First-principles data

Calculations on interstitial N inside the layer in free-standing monolayer 2H-WS2 with rev-vdW-DF2 (remark: the same atoms are lower as another defect; not checked against measurements) yield an E_form (neutral, from N₂ gas) of 3.58 eV.
With PBEsol ΔSCF on r2SCAN+rVV10 geometries, we obtain for a C atom (bonded to 2 C and F; one of 2 alike) of intact adsorbed hexafluorobutadiene on bare NiSi(010), in the setting Pnma, whose b is the shortest axis (coverage 0.89 per nm²) (remark: its lab check passed, but had no case like this; the thin slab distorts; the surface is metastable, as it has a lower form; at best metastable, as a reacted form is lower) a C 1s binding energy (referenced to the Fermi level, calibrated to one measured line) of 286.49 eV.
With DD-r2SCAN, we obtain for Li on Zr's site in monoclinic ZrO2 (P21/c) (net spin 1 μB at charge 0 and 0 μB at charge -1) (remark: the host also self-traps holes; such barriers missed their lab check, and real ones can be far lower) a Marcus-theory energy barrier to hole capture, initial charge -1 of 0.02 eV.
With r2SCAN+rVV10, we obtain for the reaction Ge2H6(g) → Ge2H5* + H* (dissociative adsorption) at neighbouring atoms of two dimers in one row (bare Ge and bare Ge) on bare silicon (001) wafer surface, 2×1 reconstructed (lateral cell area of 2.36 nm²) a ΔZPE‡ (transition state minus adsorbed state) of -0.07 eV, a ΔE_ZPE of the TS with respect to the separated reactants of -0.05 eV, a zero-point vibrational contribution to ΔE_ads in the pre-reaction state of 0.01 eV and a zero-point energy correction to the reaction energy from the separated reactants to the product of 0.01 eV.
Calculations on a Ga atom (neighbours O at 1.78 and 1.91 Å; H at 1.71 Å; nearest metal Ga at 2.96 Å; 1.69 Å from the defect) with the most spin in its sphere at an O vacancy holding one H (charge 0; as H on metal; the missing O was bonded to 2 Ga and 1 Zn; nearest metals Ga at 1.7 Å, Ga at 1.8 Å, Zn at 3.1 Å, Zn at 3.4 Å and In at 3.8 Å) in low-density a-InGaZnO₄ model with ρ = 5.24 g·cm⁻³ with LAK on r2SCAN geometries (remark: a learned potential made the glass; this form is never the stable one in HSE06) yield a s-orbital spin population in the atom's PAW sphere of 0.101 electrons, an atomic p spin population (PAW sphere) of 0.109 electrons and an on-site d spin population (PAW sphere) of 0.006 electrons.
With optB88-vdW//rev-vdW-DF2, we obtain for CN adsorbed on Co(0001) (remark: the same calculation in rev-vdW-DF2 missed its lab check) a formation energy w.r.t. CH₄(g) + NH₃(g) + H₂(g) of 1.87 eV.
Calculations on the reaction GaCl3(g) → GaCl2* + Cl* (dissociative adsorption) at two neighbouring top atoms (bare Si and bare Si) on otherwise H-covered Si(111) (1.15 nm² cell) with RPBE//r2SCAN+rVV10 (remark: not checked against measurements) yield a reaction energy ΔE, separated reactants → product of -2.26 eV.
Calculations on substitutional Ge on the Ga site in corundum-type gallium(III) oxide with DFT (r2SCAN) yield a nearest-neighbour Ge–O distance, charge state +1 of 1.87 Å and a Ge off-site displacement, q = +1 of 0.07 Å.
Calculations on MeNH2 adsorbed on bare Mo(110) (non-dissociative adsorption, θ = 0.89 nm⁻²) with rev-vdW-DF2 (remark: the same calculation in r2SCAN+rVV10 missed its lab check) yield an E_ad (negative values indicate attraction to the surface) of -1.29 eV.
Calculations on the reaction SiBr* → Br* + Si* on Si-terminated TiSi(210) (axes b < c < a) with harmonic transition-state theory on RPBE//rev-vdW-DF2 yield a base-10 logarithm of the forward reaction rate constant in s⁻¹ at 200 °C of 11.5, a base-10 logarithm of the forward reaction rate constant in s⁻¹ at 300 °C of 11.7, a base-10 logarithm of the forward reaction rate constant in s⁻¹ at 400 °C of 11.8 and a log₁₀(k_−1/s⁻¹), reverse step, per site with θ = 1 for each reacting adsorbate, T = 300 °C of 8.8.
With r2SCAN+rVV10, we obtain for the reaction O-H* + HfCp2Me2 → O-Hf(C5H5)2Me* + CH4 (HfCp2Me2 = bis(cyclopentadienyl)dimethylhafnium) on amorphous Ta2O5 with 4.7 OH per nm² (1.27 nm² cell) (remark: not checked against measurements; one patch of a glass that a learned potential made; the slab has a lower form) a reaction energy from the separated reactants to the adsorbed products of -3.18 eV, a ΔE_rxn (separated reactants → separated products) of -2.94 eV and an energy of desorption of the volatile product of 0.24 eV.
With RPBE on r2SCAN+rVV10 geometries, we obtain for one Ir atom on free-standing monolayer 1H-MoS2 with a vacancy of one Mo and three of its S neighbours (cut from the upper face) (remark: the same calculation in r2SCAN+rVV10 missed its lab check; the top is a crossing of two electronic states) a transition-state energy relative to the isolated atom, for passage through the sheet of -7.14 eV and a relative energy of the pass-through transition state (zero: adatom on pristine sheet) of -4.70 eV.
With transition-state theory on optB88-vdW//r2SCAN+rVV10, we obtain for the reaction O-H* + AlMe3 → O-AlMe2* + CH4 (AlMe3 = trimethylaluminium) on a-SiO₂ slab with 4.1 surface OH per nm² (at a gas pressure of 10 Pa, in a 1.45 nm² simulation cell) (remark: not checked against measurements; one patch of a glass that a learned potential made; the slab has a lower form) an activation energy from the local Arrhenius slope for gaseous product desorption at 250 °C of 0.19 eV and a log10 of the desorption rate constant of the gaseous product in s⁻¹ at 250 °C of 11.1.
With DFT (r2SCAN), we obtain for Zn at the Ru(0001)/Si-terminated 3C-SiC(111) coincidence interface (one solute per 0.76 nm² of interface, lattice-matched at 4:3 surface cells with a 30° twist, mismatch strain of 1.4% and 1.4% taken up by SiC) (remark: this method missed its lab check; an idealized interface, with no sites tried inside the SiC) a Rice-Wang change in cleavage work per impurity atom (negative when embrittling), impurity left on the Ru side of the cleaved interface of -0.60 eV and a ΔW_sep per unit area, solute staying with the Ru slab on separation of -0.13 J m⁻².
Calculations on the reaction Si-O + H2O → Si-OH + H-O of one molecule with one Si-O bond in SiO₂ glass with six Si atoms per OH group (represented by Si₃₆O₇₅H₆) (site selected as typical, Si–O distance 1.61 Å, first shell of 4 O for the attacked Si and 2 Si for the leaving O, Si–O–Si = 171°) with transition-state theory on r2SCAN+rVV10 (remark: not checked against measurements; the glass is a bond-switching model; rough, as the saddle's unstable mode wasn't resolved; no tunnelling or back reaction) yield a log₁₀ A (pre-exponential factor A in s⁻¹, with zero-point correction, 25 °C) of 12.9, a log10 rate coefficient (s⁻¹, molecule already at the bond, 400 °C) of 0.5, a log10 of the number of reactions per bond per second at 400 °C when equilibrated with the gas at 1 bar of -4.6, a log₁₀ A (pre-exponential factor A in s⁻¹, with zero-point correction, 400 °C) of 12.5, a log10 rate coefficient (s⁻¹, molecule already at the bond, 900 °C) of 5.5 and a log10 of the number of reactions per bond per second at 900 °C when equilibrated with the gas at 1 bar of -0.6.
With DFT (r2SCAN), we obtain for the (41-51) twin boundary in WC-type WC a minimum C-C distance of 1.46 Å, a nearest-neighbour C–W spacing (minimum) of 2.07 Å and a minimum W-W distance of 2.62 Å.
Calculations on the reaction Mg (adatom) + Al (top layer) → Mg (top layer) + Al (adatom) (incorporation of an adatom) on clean AlN(101̄0) surface (lateral cell area of 1.23 nm²) with r2SCAN+rVV10 (remark: not checked against measurements) yield a reaction energy for incorporation (negative = exothermic) of 0.26 eV.
Calculations on one N2 molecule in Si₂₂C₂₂O₃₃H₆₆ model of organosilicate glass (SiCOH) with a methyl-to-silicon ratio of 1 (most favorable site in one cell, center to nearest glass atom 2.64 Å before insertion, shortest contact after insertion 2.56 Å for N–H, no thermal motion) with r2SCAN+rVV10 (remark: the glass is a bond-switching model) yield a rigid-host harmonic ω_max of the guest of 2490 1/cm, a harmonic vibrational frequency of the guest's 2nd highest mode with the glass atoms frozen of 110 1/cm, a 3rd highest harmonic frequency of the guest (host atoms fixed) of 100 1/cm, a harmonic vibrational frequency of the guest's 4th highest mode with the glass atoms frozen of 100 1/cm, a harmonic vibrational frequency of the guest's 5th highest mode with the glass atoms frozen of 90 1/cm and a harmonic vibrational frequency of the guest's 6th highest mode with the glass atoms frozen of 60 1/cm.
With rev-vdW-DF2, we obtain for CCHCHCHCCHCHC adsorbed on Rh(111) with an I precoverage of 3.0 nm⁻² (lateral cell area: 1.01 nm²) (remark: this method missed its lab check on clean surfaces) a formation energy with CH₄(g) and H₂(g) as reference states of 8.22 eV and a change in adsorbate binding energy from the clean surface (positive = weakened, negative = strengthened) of 0.81 eV.
Calculations on fcc calcium with RPBE (remark: not checked against measurements) yield a Drude plasma frequency squared, (ħω_p,D)² of 19.7 eV².
With a collision-limit estimate on ωB97M(2)//PBE0-D3(BJ), we obtain for the gas-phase reaction MoF2 → MoF + F (remark: not checked against measurements) a log10(k∞,max/s⁻¹) at 200 °C of -40.7, a log10(k∞,max/s⁻¹) at 300 °C of -30.9 and a log10(k∞,max/s⁻¹) at 400 °C of -23.9.
Calculations on single Sb atom on freestanding 1T-HfSe₂ monolayer with two Se vacancies at nearest sites on opposite faces with rev-vdW-DF2 on r2SCAN+rVV10 geometries (remark: not checked against measurements; may not be converged; the empty opening is metastable; leaving the opening costs more) yield a cross-layer diffusion barrier starting at the landing site of 1.39 eV.
With HISS, we obtain for an In vacancy with added H near the interface of amorphous HfO2 on amorphous In2O3 (3.0 Å into the amorphous In2O3 from interface 1) (remark: one site in one model; a metastable level in HSE06; includes a wider rearrangement of the stack; a broken-symmetry spin state; its depth differs with its charge; the same calculation in HSE06 missed its lab check) a thermodynamic charge-state transition energy (+4/+3) measured from the valence band top of amorphous In₂O₃ of 1.76 eV and a thermodynamic charge-state transition energy (+3/+2) measured from the valence band top of amorphous In₂O₃ of 1.34 eV.
With a mean-field microkinetic model on r2SCAN+rVV10//rev-vdW-DF2 (worse than guessing on published processes), we obtain for the WSi₂ film grown by thermal ALD from sequential WBr₅ and SiH₃N(CH₃)₂ exposures, in that order, on Si-terminated tetragonal-phase WSi₂(112) (doses: 10 Pa for 2 s then 100 Pa for 10 s, with 5 s purges) (remark: this model missed its lab check; growth from the precursor alone may be false; some by-products' volatility is assumed; saturation is unsure, as dense layers rebuild the surface; a dose's limit may be the assumed depth at some temperatures) a lowest deposition temperature within the ALD window, scanned from 50 to 400 °C of 300 °C and an ALD process window, max. temperature (50–400 °C scanned) of 400 °C.
With PBEsol on r2SCAN geometries, we obtain for Sn substituted at the Cu position in non-crystalline Cu₅₀Ta₅₀ (arithmetic mean over sites) (remark: the same calculation in r2SCAN missed its lab check; a learned potential made the glass; only 1 site gave a value; sites were chosen for an easy hop of the host's atom) an activation energy of the vacancy hop relative to that of Cu itself (difference in barriers minus vacancy binding) of -0.16 eV.
With ωB97X-D3(BJ), we obtain for gaseous InI3⁺ (doublet, cation of: indium triiodide) a ZPVE of 0.051 eV.
With rev-vdW-DF2//r2SCAN+rVV10, we obtain for pentakis(dimethylamido)tantalum adsorbed on bare ruthenium(0001) (slab cell with a surface area of 1.01 nm²) (remark: this method missed its lab check on desorption) a ΔE_ads for the molecularly adsorbed state (negative = stable) of -1.68 eV.
Calculations on AlN (wurtzite), Sc content 8.33% of cation sites (film orientation (0001), biaxial strain +2%, one Al₄₄Sc₄N₄₈ SQS, switching path: uniform, via layered hexagonal) with DFT-PBEsol (remark: not checked against measurements) yield an energy barrier for polarization reversal of 199.0 meV per formula unit and an energy offset of the reversed-polarization state from the starting state, without dopant migration of 0.0 meV per formula unit.
Calculations on an N atom (in C6H19N2Si, which has no bond to the surface; bonded to 2 C and Si) of reacted SiMe2(NMe2)2 (turned into C6H19N2Si (with H from the slab, with no bond to the surface)) on TiN(111) covered by 2/3 ML O + 1/3 ML OH, both on the N sites that continue the bulk lattice (1.08 nm⁻² coverage) with r2SCAN on r2SCAN+rVV10 geometries (remark: an idealized termination; other products may be lower) yield a net Bader charge of the nitrogen atom in the ground state of -1.58 e.
With ωB97M-V/SMD//B3LYP-D4 with no outer waters, we obtain for aqueous [Al(C6H6NO6)(H2O)2] (octahedral, singlet, ligand bound by 1 amine N and 3 carboxyl O; ligand, in any protonation state: nitrilotriacetate) an ε_HOMO of -10.264 eV, an E(LUMO) (may correspond to a diffuse state) of 0.570 eV, a ΔG_solv (implicit solvent) of -259.6 kJ mol⁻¹ and a μ of 14.00 D.
With RPBE//rev-vdW-DF2, we obtain for adsorbed CHC on Hf/N-terminated HfN(100) (remark: the same calculation in rev-vdW-DF2 missed its lab check; the program warned about an electronic state) a formation energy with CH₄(g) and H₂(g) as reference states of 3.54 eV.
With CCSD(T)//ωB97X-D3(BJ), we obtain for the gas-phase ion-pair formation e⁻ + SiH(vinyl) → SiH⁺ + C2H3⁻ + e⁻ (remark: not checked against measurements) a 0 K thermochemical limit for the reaction of 10.85 eV.